Simulation summary

- the reaction CH2NCCH* → CHCNCH* + H* on Ru(10-11): rev-vdW-DF2 C-H separation at the saddle point for the dissociating bond 1.58 Å, ν‡ (magnitude of the imaginary frequency, fixed slab) 779 1/cm, net Bader charge of the adsorbate at the transition state -0.91 e, ΔZPE‡ (forward) -0.17 eV